Calculated properties

SrSn₅ [P6/mmm] by DFT-PBEsol => bulk modulus 45 GPa